crystal  system  method  harmonic wavenumber (intensity-weighted mean) [cm-1]  harmonic wavenumber with D in place of H [cm-1]
Si(100)-2×1 saturated with one OH and one H per dimer (OH groups aligned on one side of the row)  band of the bend of OH bonded to Si (mixed with the motion of the slab's own bonds; 2 modes per cell) at the reacting site before the step O-H* + Hf(NEtMe)4 → O-Hf(NEtMe)3* + HNEtMe, 1.2 nm² per periodic cell  r2SCAN+rVV10  900  660